First-principles data

Y3Zr2N4 (space group C2/m, No. 12) by r²SCAN -> net spin moment 0.0 μ_B/atom
rock salt PbTe by the study of doping limits (r2SCAN, against HSE06's band edges) -> n-type doping limit (E_CBM − EF) 0.08 eV, VBM-referenced Fermi energy at the hole-doping limit -0.18 eV
Y4GaN3(0001) surface (space group P63/mmc, No. 194) by r²SCAN (remark: on the Y side of (0001), nearest to Y) -> energy barrier for dissociating gaseous H2 on the surface (r²SCAN) 0.157 eV, r2SCAN TS energy for H2 dissociation relative to the gas-phase molecule and clean surface 0.16 eV
PbSi7 (space group P-43m) by GGA-PBEsol -> bulk modulus 80 GPa
AlSiCN (space group Pmn21), (130) surface by r2SCAN+rVV10 -> E_surf 2.8 J m-2
ZrNb3 (space group Immm, No. 71) by r²SCAN -> bulk modulus 144 GPa
ordered Bi2Te1.5Se1.5 (space group R3m, No. 160) by HSE06 -> theoretical smallest direct gap 0.63 eV
Ti2NbGe2(211) surface (space group P4/mbm, No. 127) by r²SCAN (remark: on (211), next to Nb and Ti) -> Ea(H2* dissociation, r2SCAN) 0.00 eV, r²SCAN co-adsorption energy of adjacent H2 fragments -1.43 eV, r2SCAN TS energy for H2 dissociation relative to the gas-phase molecule and clean surface -0.48 eV
HfNb2C2(011) surface (space group Immm, No. 71) by RPA, on RPBE's structures -> adsorption energy of CO in the random phase approximation -1.98 eV
Dy5Ge3C(11-22) surface (space group P63/mcm, No. 193) by r²SCAN -> work function Φ 3.5 eV
ScAu4 (space group I4/m), (121) surface by r²SCAN -> E_surf 1.2 J m-2
MnGa2 (space group P4/mmm, No. 123) by r²SCAN -> shear modulus G 63 GPa, Young's modulus (Y) 151 GPa
ScSbSe (space group P4/nmm, No. 129) by r²SCAN -> net spin moment 0.0 μ_B/atom
Ba12Sr4PbTi15O48 (space group R3m) by r2SCANh -> theoretical band-gap energy 3.6 eV
AlMoO3 (space group P21/m, No. 11) by r2SCAN+U -> bulk modulus 126 GPa
Sc4In2O9 (space group P-3c1) by derived from HSE06, and from the study of self-trapping (r2SCAN, with the carrier's self-interaction removed), with any spin-orbit correction -> theoretical conduction band minimum relative to the small hole polaron level, with any spin-orbit correction to Eg 4.05 eV
Nd3HoZr4O14 (space group R-3m, No. 166) by r²SCAN -> formation energy per atom -3.8 eV atom⁻¹
CdBe4Te5 (space group I-4m2), As on Te's site by the study of a defect (r2SCAN+rVV10, against HSE06's band edges) -> mid-gap defect formation energy in the most favourable chemical-potential limit -0.24 eV, formation energy of the defect on its preferred site (Fermi level at midgap, most favourable chemical potentials) -0.24 eV
stannite Cu2ZnSnSe4 by GGA-PBEsol -> formation energy per atom -0.4 eV atom⁻¹; vs expt.: Cu2ZnSnSe4 (I-4): formation enthalpy = -0.50773 eV/atom (298 K, calorimetry from elements)
DyGa3 (space group Pm-3m, No. 221) by r²SCAN -> theoretical density 8.15 g/cm3, energy above the lowest-energy combination of other phases 33 meV/atom, electronic DOS g(EF) 0.42 per eV per atom
BiZr15O32 (space group P1) by PBE0 -> cell volume per atom 12 Å³/atom
Ag2CdSiO4(101) surface (space group I-4, No. 82) by r²SCAN (remark: may be polar) -> E_surf 0.8 J m-2
orthorhombic perovskite SrTcO3 (space group Pnma, No. 62) by r²SCAN -> elongation ratio of the Wulff shape 1.01, flatness of the Wulff polyhedron 1.03, surface energy weighted by Wulff facet area fractions 1.471 J m-2, formation energy of a 5 nm nanoparticle -2.283 eV atom⁻¹
Ca2In(101) surface (space group Pnma, No. 62) by GGA-PBEsol -> E_surf 0.7 J m-2